DFT results

gaseous HMe-amd⁺ (doublet, cation of: N,N'-dimethylacetamidine) was studied in ωB97X-D3(BJ), where its zero point energy (ZPE) equals 3.864 eV. gaseous Mo(NH3)⁻ (sextet, anion of: amminemolybdenum) was studied in ωB97X-D3(BJ) (remark: the ion is at best metastable), where its zero point energy (ZPE) equals 0.979 eV, its smallest harmonic wavenumber equals 262 1/cm and its largest harmonic wavenumber equals 3543 1/cm.